{"compound": "Cd3Zn2Te5", "space_group": "I-4m2", "method": "PET-MAD-S 1.6 (machine-learned potential)", "average volume per atom [Å3/atom]": 32.4}
{"compound": "Hf2CN4", "space_group": "P-3m1", "method": "r2SCAN meta-GGA", "K0 [GPa]": 184}
{"compound": "Co3TlAl2", "space_group": "P4/mmm", "method": "r2SCAN meta-GGA", "remark": "without LO-TO splitting", "highest optical phonon frequency at Γ [cm^-1]": 403}
{"compound": "AuLuTe2", "space_group": "R-3m", "system": "constrained to the ScAuTe2 lattice", "method": "BLYP", "calculated direct band gap [eV]": 0.972}
{"compound": "WMoPt2", "space_group": "Pmmm", "method": "PET-OMAD-S (machine-learned potential)", "GH [GPa]": 155.3, "Young's modulus E in the Hill approximation [GPa]": 396.3, "Hill-averaged Poisson ratio": 0.276, "longitudinal acoustic velocity (polycrystalline average) [km/s]": 5.194, "shear sound speed (polycrystalline) [km/s]": 2.889, "Debye temperature from elastic wave velocities [K]": 388.8}
{"compound": "NbTi2Si2", "space_group": "P4/mbm", "system": "-3% axial strain in the [110] direction", "method": "HSE06 hybrid DFT", "remark": "without LO-TO splitting", "highest optical phonon frequency at Γ [cm^-1]": 508}
{"compound": "Mg2CaN2O8", "space_group": "P-3", "method": "DFT (PBEsol)", "average volume per atom [Å3/atom]": 11.8}
{"compound": "spinel zinc silicate", "method": "r²SCAN+D3(BJ)-ATM", "highest zone-center phonon frequency of the computed cell [cm^-1]": 835.3}
{"compound": "CuCa2Sr", "space_group": "P4mm", "method": "HSEsol", "average DOS within approximately ±0.2 eV of the Fermi level [states/eV per atom]": 0.789, "Fermi velocity averaged over the Fermi surface [10⁵ m/s]": 3.762}
{"compound": "Al2Fe3Ge", "space_group": "P-3m1", "system": "constrained to the Fe3Al2Si lattice", "method": "r2SCAN meta-GGA", "remark": "without LO-TO splitting", "highest optical phonon frequency at Γ [cm^-1]": 409}
{"compound": "GaScN2", "space_group": "R-3m", "system": "+2.4% axial strain in the [11-20] direction", "method": "HSE06 hybrid DFT", "calculated band gap [eV]": 2.60}
{"compound": "CuTiZr4", "space_group": "P4/mmm", "method": "r2SCAN meta-GGA", "average DOS within approximately ±0.2 eV of the Fermi level [states/eV per atom]": 1.167, "Drude plasma energy ħω_p averaged over directions [eV]": 3.687, "in-plane Drude plasma frequency [eV]": 3.986, "Drude plasma energy ħω_p along the c axis [eV]": 3.004, "orientation-averaged ρλ product [10⁻¹⁶ Ω m²]": 11.55, "ρλ figure of merit for basal-plane transport [10⁻¹⁶ Ω m²]": 9.666}
{"compound": "CSi3", "space_group": "P3m1", "method": "DFT (PBEsol)", "average volume per atom [Å3/atom]": 14.5}
{"compound": "Ti2RhZn", "space_group": "Fm-3m", "system": "on the lattice of Sc2RhZn", "method": "DFT-LDA", "average DOS within approximately ±0.2 eV of the Fermi level [states/eV per atom]": 1.362, "Fermi velocity averaged over the Fermi surface [10⁵ m/s]": 2.061}
{"compound": "ZnMg3S3Te", "space_group": "Pm", "method": "rMS-RPBEl", "remark": "doubtful: the cell isn't fully relaxed", "electron effective mass [m_e]": 0.24}
{"compound": "InPd2Pt", "space_group": "P4/mmm", "method": "r2SCAN meta-GGA", "lattice parameter along the a axis [Å]": 4.040, "lattice parameter c [Å]": 3.948, "calculated density [g/cm3]": 13.47, "average nearest-neighbor distance [Å]": 2.825}
{"compound": "HgSn3SeTe3", "space_group": "Amm2", "method": "PET-MAD-S 1.6 (machine-learned potential)", "frequency of the lowest Γ-point optical mode (negative values denote imaginary frequencies) [cm^-1]": 30.19}
{"compound": "BaN2", "space_group": "C2/c", "method": "PET-OMat-S (machine-learned potential)", "E_form [eV per atom]": -0.57, "lab value": "formation enthalpy -172 kJ/mol"}
{"compound": "Ge2S3Se", "space_group": "Pm", "system": "+1% (100) biaxial strain", "method": "r²SCAN+rVV10", "calculated band gap [eV]": 0.47}
{"compound": "HfVB4", "space_group": "Pmma", "system": "2 + 2 superlattice", "method": "PET-OMat-S (machine-learned potential)", "E_form [eV per atom]": -0.80}
{"compound": "ZnMgO2", "space_group": "P3m1", "method": "MACE-MPA-0 (machine-learned potential)", "relative energy vs. the P4/mmm polymorph [meV atom⁻¹]": -29.46}
{"compound": "Cd2SSe", "space_group": "P-4m2", "system": "+3% (110) biaxial strain", "method": "PET-OMAD-S (machine-learned potential)", "strain energy per atom [meV atom⁻¹]": 5.943, "mean in-plane stress σ∥ (positive = tensile) [GPa]": 1.251}
{"compound": "AuAg2Na3C6", "space_group": "C2/m", "method": "optB88-vdW", "average volume per atom [Å3/atom]": 18.2}
{"compound": "Al4InP5", "space_group": "R3m", "method": "r²SCAN+D4", "remark": "doubtful: it includes the strain energy of another functional's geometry", "E_form [eV per atom]": -0.64}
{"compound": "AlNiRuHf", "space_group": "F-43m", "method": "optB86b-vdW", "average DOS within approximately ±0.2 eV of the Fermi level [states/eV per atom]": 0.643, "Fermi velocity averaged over the Fermi surface [10⁵ m/s]": 4.097}
{"compound": "Cs5FrH2F4", "space_group": "C2/m", "method": "DFT (PBEsol)", "average high-frequency dielectric constant": 2.705, "mean long-wavelength refractive index": 1.645}
{"compound": "AgVZr", "space_group": "P4/nmm", "method": "PET-OMAD-S (machine-learned potential)", "GH [GPa]": 20.70, "Young's modulus E in the Hill approximation [GPa]": 58.60, "elastic tensor component C11 [GPa]": 155.1, "elastic tensor component C12 [GPa]": 81.78, "elastic tensor component C13 [GPa]": 110.8, "elastic tensor component C33 [GPa]": 125.6}
{"compound": "arsenic triselenide", "space_group": "Pnma", "method": "rev-vdW-DF2", "remark": "doubtful: it relaxed to a cell whose proportions differ from the given one's by over 8%", "calculated band gap [eV]": 0.43, "lab value": "As2Se3 (amorphous): optical gap 1.76 eV (298 K, Tauc gap)"}
{"compound": "Au2RbK", "space_group": "P4/mmm", "method": "HSE06 hybrid DFT", "remark": "doubtful: it includes the strain energy of another functional's geometry", "E_form [eV per atom]": -0.21}
{"compound": "TlGeI3", "space_group": "R-3", "method": "DFT (PBEsol)", "remark": "doubtful", "electron effective mass [m_e]": 0.54}
{"compound": "GaOsSr2", "space_group": "R3m", "method": "r2SCAN meta-GGA", "average DOS within approximately ±0.2 eV of the Fermi level [states/eV per atom]": 0.705, "Drude plasma energy ħω_p averaged over directions [eV]": 3.274, "in-plane Drude plasma frequency [eV]": 3.369, "Drude plasma energy ħω_p along the c axis [eV]": 3.076, "orientation-averaged ρλ product [10⁻¹⁶ Ω m²]": 20.94, "ρλ figure of merit for basal-plane transport [10⁻¹⁶ Ω m²]": 21.17}
{"compound": "BaCa4Cd", "space_group": "P4/mmm", "system": "-3% biaxial strain in the (001) plane", "method": "r2SCAN meta-GGA", "strain along the (001) plane normal [%]": 4.638}